Crystal, Symmetry, Theory, Result
CoAg, P-6m2, PBE, DOS within ~0.2 eV of EF 1.077 states/eV per atom; average band velocity magnitude at EF 3.214 10⁵ m/s; spin polarisation in the vicinity of the Fermi level -72.63 %; maximum local spin moment 1.763 μB
AsPF10, P-1, PBE0@PBE, calculated energy band gap 7.28 eV
Mg3GeO4, Cmmm, PBE+D3(BJ), V/N 10.6 Å3/atom
La2FeAlO6, P4/mmm, PBE, DOS within ~0.2 eV of EF 0.258 states/eV per atom; spin polarisation in the vicinity of the Fermi level -57.65 %